First-principles data

When Nb3S in Pm-3n is calculated with DFT-PBEsol, the density of states within about 0.4 eV of the Fermi energy is 0.549 states/eV per atom.

When PdTeSe in P-3m1 (4 + 4 superlattice) is calculated with HSEsol, the calculated bandgap energy is 0.00 eV.